Compound	Space group	Case	Method	Remark	E_b (Marcus), electron capture, q = +1 [eV]	Height of the crossing point above the initial-state minimum in the configuration coordinate diagram, hole capture at q = 0 [eV]	Hole capture barrier from Marcus theory (initial charge state 0) [eV]
monoclinic InGaZnO₄ (IGZO)	P2/m	pair made of a Sn substitutional on Ga and interstitial F, no cation disorder, net spin moment per supercell 1 μB in charge state +1 and 0 μB in charge state 0	HISS	one vibration describes it poorly; from an extrapolated curve; such barriers missed their lab check, and real ones can be far lower	0.19	0.04	0.06